First-principles data

Crystal & Case & Theory & Remark & Result \\
\hline
amorphous oxide of In and Zn in the atomic ratio 2:1 & O atom (bonded to 3 In and 1 Zn; 3.42 Å from the defect) at interstitial H (charge +1; as a hydroxyl; nearest metals Zn at 2.5 Å, In at 2.6 Å, In at 2.7 Å, In at 3.1 Å and Zn at 3.1 Å) & HSE06 on r2SCAN geometries & such values missed their lab check; a learned potential made the glass; includes a lasting rearrangement of the glass & electric quadrupole coupling constant C_Q of the O-17 nucleus -2.75 MHz \\
amorphous oxide of Ga and Zn in the atomic ratio 1:1 & O atom (bonded to 3 Ga and 1 Zn; to 2 Ga and 1 Zn without the defect; 2.54 Å from the defect) at an O vacancy with one H 2.8 Å away (charge -1; as H on metal; the missing O was bonded to 2 Ga and 1 Zn; the metals nearest to the vacant site are Ga at 1.5 Å, Zn at 1.9 Å, Ga at 2.1 Å, Zn at 3.3 Å and Ga at 3.4 Å) & r²SCAN & such values missed their lab check; a learned potential made the glass; metals trap two of the electrons; the sign means little, as η is near 1 & electric quadrupole coupling constant C_Q of the O-17 nucleus 3.64 MHz; asymmetry parameter of the nuclear quadrupole interaction 0.92 \\
amorphous oxide of In and Ga in the atomic ratio 2:1 & O atom (bonded to 3 In and 1 Ga; 3.55 Å from the defect) at interstitial H (charge -1; as a hydroxyl; nearest metals In at 2.4 Å, In at 2.5 Å, In at 2.5 Å, In at 2.9 Å and Ga at 3.2 Å) & LAK on r2SCAN geometries & such values missed their lab check; a learned potential made the glass; it may ionize in a larger cell; metals trap two of the electrons, and in HSE06 such forms are almost never as stable as charge +1; includes a lasting rearrangement of the glass & electric quadrupole coupling constant C_Q of the O-17 nucleus 3.01 MHz \\
amorphous oxide of Ga and Zn in the atomic ratio 1:5 & O atom (bonded to 2 Ga and 1 Zn; 3.05 Å from the defect) at interstitial H (charge +1; as a hydroxyl; nearest metals Zn at 2.4 Å, Ga at 2.5 Å, Zn at 2.6 Å, Ga at 2.6 Å and Zn at 2.8 Å) & HSE06 on r2SCAN geometries & such values missed their lab check; a learned potential made the glass & electric quadrupole coupling constant C_Q of the O-17 nucleus 5.21 MHz \\
amorphous oxide of In and Ga in the atomic ratio 1:2 & O atom (bonded to 1 In and 2 Ga at 1.82 to 2.18 Å), quenched sample no. 8, free of defects & r²SCAN & such values missed their lab check; a learned potential made the glass & electric quadrupole coupling constant C_Q of the O-17 nucleus 6.07 MHz; asymmetry parameter of the nuclear quadrupole interaction 0.15 \\
amorphous oxide of Ga and Zn in the atomic ratio 5:1 & O atom (bonded to 3 Ga; 3.66 Å from the defect) at interstitial H (charge -1; as a hydroxyl; nearest metals Ga at 2.3 Å, Ga at 2.6 Å, Ga at 2.7 Å, Zn at 3.0 Å and Ga at 3.2 Å) & LAK on r2SCAN geometries & such values missed their lab check; a learned potential made the glass; metals trap two of the electrons; includes a lasting rearrangement of the glass & electric quadrupole coupling constant C_Q of the O-17 nucleus 5.02 MHz \\
amorphous multicomponent oxide with In, Ga and Zn cations in a mole ratio of 2:1:3 & O atom (bonded to 2 In and 2 Zn; 2.72 Å from the defect) at an O vacancy (charge +2; the missing O was bonded to 2 In and 2 Zn; nearest metals Zn at 2.1 Å, In at 2.3 Å, In at 2.3 Å, Zn at 2.4 Å and Zn at 3.5 Å) & r²SCAN & such values missed their lab check; a learned potential made the glass & electric quadrupole coupling constant C_Q of the O-17 nucleus 2.38 MHz; asymmetry parameter of the nuclear quadrupole interaction 0.48 \\
amorphous In-Ga-Zn oxide (In:Ga:Zn = 10:1:1) & O atom (bonded to 4 In; 2.77 Å from the defect) at an O vacancy holding two H (charge 0; as two H on metals; the missing O was bonded to 2 In and 1 Ga; nearest metals In at 1.8 Å, In at 2.1 Å, Ga at 2.9 Å, In at 3.2 Å and In at 3.5 Å) & r²SCAN & such values missed their lab check; a learned potential made the glass & electric quadrupole coupling constant C_Q of the O-17 nucleus -2.46 MHz; asymmetry parameter of the nuclear quadrupole interaction 0.14 \\
amorphous In-Ga-Zn oxide (In:Ga:Zn = 2:3:1) & O atom (bonded to 1 In and 2 Ga at 1.82 to 2.17 Å), defect-free, quenched sample 8 & HSE06 on r2SCAN geometries & such values missed their lab check; a learned potential made the glass & electric quadrupole coupling constant C_Q of the O-17 nucleus 5.03 MHz \\
amorphous oxide of In and Ga in the atomic ratio 1:5 & O atom (bonded to 1 In and 2 Ga; 3.94 Å from the defect) at interstitial H (charge +1; as a hydroxyl; nearest metals Ga at 2.4 Å, Ga at 2.5 Å, Ga at 2.6 Å, Ga at 3.0 Å and Ga at 3.4 Å) & HSE06 on r2SCAN geometries & such values missed their lab check; a learned potential made the glass & electric quadrupole coupling constant C_Q of the O-17 nucleus 6.67 MHz \\
amorphous multicomponent oxide with In, Ga and Zn cations in a mole ratio of 1:3:6 & O atom (bonded to 3 Zn; 3.63 Å from the defect) at an O vacancy (charge +2; the missing O was bonded to 2 Ga and 1 Zn; nearest metals Ga at 1.6 Å, Ga at 2.0 Å, Zn at 2.4 Å, Ga at 3.3 Å and Zn at 3.3 Å) & r²SCAN & such values missed their lab check; a learned potential made the glass; includes a lasting rearrangement of the glass & electric quadrupole coupling constant C_Q of the O-17 nucleus 3.69 MHz; asymmetry parameter of the nuclear quadrupole interaction 0.49 \\
amorphous oxide of Ga and Zn in the atomic ratio 1:2 & O atom (bonded to 5 Zn; to 4 Zn without the defect; 3.59 Å from the defect) at an O vacancy holding two H (charge +2; as one H on metal and a hydroxyl; the missing O was bonded to 1 Ga and 3 Zn; nearest metals Ga at 1.7 Å, Zn at 2.1 Å, Zn at 2.3 Å, Zn at 2.9 Å and Ga at 3.4 Å) & r²SCAN & such values missed their lab check; a learned potential made the glass & electric quadrupole coupling constant C_Q of the O-17 nucleus 2.11 MHz; asymmetry parameter of the nuclear quadrupole interaction 0.57 \\
amorphous multicomponent oxide with In, Ga and Zn cations in a mole ratio of 2:1:2 & O atom (bonded to 1 In and 3 Zn; 3.33 Å from the defect) at an O vacancy (charge +2; the missing O was bonded to 2 In and 1 Ga; nearest metals Ga at 2.0 Å, In at 2.4 Å, In at 2.4 Å, Zn at 3.1 Å and Ga at 3.3 Å) & LAK on r2SCAN geometries & such values missed their lab check; a learned potential made the glass & electric quadrupole coupling constant C_Q of the O-17 nucleus -2.19 MHz \\
amorphous oxide of Ga and Zn in the atomic ratio 2:1 & O atom (bonded to 1 Ga and 3 Zn; 3.17 Å from the defect) at interstitial H (charge -1; as a hydroxyl; nearest metals Zn at 2.3 Å, Ga at 2.5 Å, Ga at 3.1 Å, Zn at 3.4 Å and Ga at 3.4 Å) & HSE06 on r2SCAN geometries & such values missed their lab check; a learned potential made the glass; metals trap two of the electrons & electric quadrupole coupling constant C_Q of the O-17 nucleus 2.66 MHz \\
amorphous In-Ga-Zn oxide (In:Ga:Zn = 1:2:1) & O atom (bonded to 2 Ga and 1 Zn; 2.92 Å from the defect) at an O vacancy (charge 0; the missing O was bonded to 2 Ga and 2 Zn; nearest metals Ga at 1.3 Å, Zn at 1.8 Å, Zn at 2.0 Å, Ga at 2.4 Å and Ga at 3.2 Å) & r²SCAN & such values missed their lab check; a learned potential made the glass; includes a lasting rearrangement of the glass & electric quadrupole coupling constant C_Q of the O-17 nucleus 4.31 MHz; asymmetry parameter of the nuclear quadrupole interaction 0.44 \\
amorphous oxide of In and Zn in the atomic ratio 1:5 & O atom (bonded to 1 In and 3 Zn; 2.90 Å from the defect) at interstitial H (charge -1; as H on metal; nearest metals Zn at 1.6 Å, Zn at 1.7 Å, Zn at 2.4 Å, Zn at 2.5 Å and In at 3.1 Å) & HSE06 on r2SCAN geometries & such values missed their lab check; a learned potential made the glass; usually not the lowest form at this charge & electric quadrupole coupling constant C_Q of the O-17 nucleus -2.27 MHz \\
amorphous In-Ga oxide (In:Ga = 3:1) & O atom (bonded to 4 In; 3.83 Å from the defect) at interstitial H (charge +1; as a hydroxyl; nearest metals In at 2.5 Å, In at 2.7 Å, In at 2.9 Å, In at 3.0 Å and In at 3.1 Å) & LAK on r2SCAN geometries & such values missed their lab check; a learned potential made the glass & electric quadrupole coupling constant C_Q of the O-17 nucleus 1.25 MHz \\
Ga$_{2}$O$_{3}$ (amorphous) & O atom (bonded to 3 Ga; 2.73 Å from the defect) at an O vacancy holding one H (charge +1; as H on metal; the missing O was bonded to 3 Ga; nearest metals Ga at 1.6 Å, Ga at 2.8 Å, Ga at 3.0 Å, Ga at 3.1 Å and Ga at 3.3 Å) & LAK on r2SCAN geometries & such values missed their lab check; a learned potential made the glass & electric quadrupole coupling constant C_Q of the O-17 nucleus 4.81 MHz \\
amorphous multicomponent oxide with In, Ga and Zn cations in a mole ratio of 1:4:1 & O atom (bonded to 2 In and 1 Ga; 3.50 Å from the defect) at an O vacancy (charge +2; the missing O was bonded to 2 Ga and 1 Zn; nearest metals Zn at 2.0 Å, Ga at 2.3 Å, Ga at 2.6 Å, In at 3.0 Å and Ga at 3.7 Å) & HSE06 on r2SCAN geometries & such values missed their lab check; a learned potential made the glass; includes a lasting rearrangement of the glass & electric quadrupole coupling constant C_Q of the O-17 nucleus 6.40 MHz \\
amorphous multicomponent oxide with In, Ga and Zn cations in a mole ratio of 4:1:1 & O atom (bonded to 2 In, 1 Ga and 1 Zn; 2.77 Å from the defect) at an O vacancy with one H 4.2 Å away (charge -1; as H on metal; the missing O was bonded to 1 In and 2 Ga; the metals nearest to the vacant site are Zn at 1.7 Å, In at 1.8 Å, In at 2.3 Å, In at 2.4 Å and Ga at 3.5 Å) & HSE06 on r2SCAN geometries & such values missed their lab check; a learned potential made the glass; metals trap two of the electrons, and in HSE06 such forms are almost never as stable as charge +1 & electric quadrupole coupling constant C_Q of the O-17 nucleus 3.37 MHz \\
amorphous In-Ga-Zn oxide (In:Ga:Zn = 2:1:1) & O atom (bonded to 1 In and 3 Ga; 3.14 Å from the defect) at two interstitial H from a split H2 (charge 0; as one H on metal and a hydroxyl; the metals nearest to either H are In at 1.7 Å, Zn at 2.5 Å, Ga at 2.6 Å, In at 2.6 Å and Ga at 3.0 Å) & LAK on r2SCAN geometries & such values missed their lab check; a learned potential made the glass; the structure isn't a minimum in HSE06 & electric quadrupole coupling constant C_Q of the O-17 nucleus 1.71 MHz \\
amorphous multicomponent oxide with In, Ga and Zn cations in a mole ratio of 3:2:1 & O atom (bonded to 1 In, 1 Ga and 1 Zn; 2.79 Å from the defect) at an O vacancy (charge 0; the missing O was bonded to 1 Ga and 3 Zn; nearest metals Zn at 1.6 Å, Ga at 1.7 Å, Zn at 2.3 Å, Zn at 2.5 Å and In at 3.2 Å) & r²SCAN & such values missed their lab check; a learned potential made the glass & electric quadrupole coupling constant C_Q of the O-17 nucleus 3.93 MHz; asymmetry parameter of the nuclear quadrupole interaction 0.42 \\
amorphous oxide of In and Zn in the atomic ratio 5:1 & O atom (bonded to 2 In and 2 Zn; 3.30 Å from the defect) at an O vacancy holding one H (charge +1; as H on metal; the missing O was bonded to 2 In and 2 Zn; nearest metals Zn at 1.9 Å, In at 2.2 Å, In at 2.3 Å, Zn at 2.7 Å and In at 3.8 Å) & LAK on r2SCAN geometries & such values missed their lab check; a learned potential made the glass & electric quadrupole coupling constant C_Q of the O-17 nucleus 1.16 MHz \\
amorphous In-Zn oxide (In:Zn = 1:1) & O atom (bonded to 2 In and 2 Zn; 3.89 Å from the defect) at interstitial H (charge -1; as a hydroxyl; nearest metals Zn at 2.5 Å, Zn at 2.6 Å, Zn at 2.7 Å, In at 2.9 Å and Zn at 3.2 Å) & LAK on r2SCAN geometries & such values missed their lab check; a learned potential made the glass; it may ionize in a larger cell; metals trap two of the electrons, and in HSE06 such forms are almost never as stable as charge +1 & electric quadrupole coupling constant C_Q of the O-17 nucleus -1.41 MHz \\
amorphous multicomponent oxide with In, Ga and Zn cations in a mole ratio of 1:3:2 & O atom (bonded to 2 Ga and 1 Zn; 3.58 Å from the defect) at an O vacancy (charge 0; the missing O was bonded to 2 In and 1 Ga; nearest metals In at 1.3 Å, In at 1.8 Å, Ga at 2.9 Å, Zn at 3.3 Å and Zn at 3.5 Å) & HSE06 on r2SCAN geometries & such values missed their lab check; a learned potential made the glass & electric quadrupole coupling constant C_Q of the O-17 nucleus 5.48 MHz \\
amorphous oxide of In and Zn in the atomic ratio 1:3 & O atom (bonded to 1 In and 3 Zn; 2.93 Å from the defect) at an O vacancy (charge +2; the missing O was bonded to 1 In and 3 Zn; nearest metals Zn at 2.1 Å, Zn at 2.1 Å, In at 2.5 Å, Zn at 2.8 Å and In at 3.3 Å) & r²SCAN & such values missed their lab check; a learned potential made the glass & electric quadrupole coupling constant C_Q of the O-17 nucleus -2.77 MHz; asymmetry parameter of the nuclear quadrupole interaction 0.55 \\
amorphous oxide of In and Zn in the atomic ratio 1:2 & O atom (bonded to 1 In and 3 Zn; 3.76 Å from the defect) at an O vacancy (charge 0; the missing O was bonded to 1 In and 3 Zn; nearest metals Zn at 1.7 Å, Zn at 1.8 Å, In at 2.2 Å, Zn at 2.7 Å and In at 3.0 Å) & r²SCAN & such values missed their lab check; a learned potential made the glass; it may ionize in a larger cell; includes a lasting rearrangement of the glass & electric quadrupole coupling constant C_Q of the O-17 nucleus -1.52 MHz; asymmetry parameter of the nuclear quadrupole interaction 0.54 \\
amorphous In-Ga-Zn oxide (In:Ga:Zn = 3:1:1) & O atom (bonded to 2 In and 2 Zn at 1.95 to 2.39 Å), defect-free, quenched sample 8 & HSE06 on r2SCAN geometries & such values missed their lab check; a learned potential made the glass; the sign means little, as η is near 1 & electric quadrupole coupling constant C_Q of the O-17 nucleus 3.62 MHz \\
amorphous multicomponent oxide with In, Ga and Zn cations in a mole ratio of 5:1:6 & O atom (bonded to 1 In, 1 Ga and 1 Zn; 2.80 Å from the defect) at interstitial H (charge -1; as H on metal; nearest metals In at 1.8 Å, Ga at 2.2 Å, Zn at 2.6 Å, Zn at 2.7 Å and Ga at 2.9 Å) & r²SCAN & such values missed their lab check; a learned potential made the glass; usually not the lowest form at this charge; the sign means little, as η is near 1 & electric quadrupole coupling constant C_Q of the O-17 nucleus -4.88 MHz; asymmetry parameter of the nuclear quadrupole interaction 0.91 \\